First-principles data

Calculations on Sr2PdSe (space group R-3m, #166) with PBEsol on HSE06 bands with spin–orbit coupling yield an electron mobility at 300 K (mean over directions) of 267.0 cm²/(V s), an electron mobility at 300 K (in the basal plane) of 316.5 cm²/(V s) and an electron mobility at 300 K (along c) of 167.8 cm²/(V s).